Au2BiInSn in C2/m
functional: DFT-PBEsol
remark: without LO-TO splitting
maximum zone-center phonon frequency (no LO-TO splitting): 163 cm-1

B12BaY in Fm-3m, neutral yttrium monovacancy (V_Y), 56-atom supercell, elemental reference states
functional: PET-OMAD-S (machine-learned potential)
ΔEf: 3.92 eV

A15 SnV3
functional: vdW-DF2
electronic DOS in a window of about ±0.4 eV centered on the Fermi energy: 1.408 states/eV per atom

AuNSr2 in R-3m
functional: DFT-r2SCAN
a-axis length: 3.878 Å
length of lattice vector c: 22.32 Å
ρ_calc: 6.619 g cm⁻³
mean nearest-neighbor separation: 2.777 Å
minimum atomic pair distance r_min: 2.616 Å